[r2SCAN] CsZn4P2As [P4/mmm]: compression modulus = 42 GPa